Calculated properties

* La2ZnSi3 in P6/mmm: r²SCAN volume 21.9 Å^3/atom
* Ni3Sb2S2 in C2/m: r²SCAN volume 17.4 Å^3/atom